Computed values

With PBEsol+D3, we obtain for Sn2Sr3BaO8 (Amm2) (remark: doubtful: it includes the strain energy of another functional's geometry) an energy of mixing ΔE_mix (reference states: Ba2SnO4 and Sr2SnO4, both in space group I4/mmm) of 7.956 meV per atom.
With r²SCAN, we obtain for SnSrBaO4 (Cmcm) an energy of mixing ΔE_mix (reference states: Ba2SnO4 and Sr2SnO4, both in space group I4/mmm) of 13.43 meV per atom.
Calculations on Sn2SrBa3O8 (Amm2) with TPSS (remark: doubtful: it includes the strain energy of another functional's geometry) yield an energy of mixing ΔE_mix (reference states: Ba2SnO4 and Sr2SnO4, both in space group I4/mmm) of 6.867 meV per atom.